Simulation summary

According to DFT (r2SCAN), Ca₄As₂BrI [R3̄m] (sheared by +4.5% between the [112̄0] and [11̄00] axes) has an elastic strain energy of 4.856 meV atom⁻¹ and a stress in shear of 1.165 GPa. According to DFT (r2SCAN), PbCd₃Se₃Te [Pmm2] (+3% (010) biaxial strain, out-of-plane dimension fixed) has an elastic strain energy of 16.11 meV atom⁻¹ and an average of the two in-plane principal stresses (tension taken as positive) of 2.456 GPa.